Calculated properties

Formula	Case	Theory	Energy of hydrolysis to H2S [eV per H₂O]
olivine-type Mg2SiS4	anion: S	r2SCAN meta-GGA	-1.09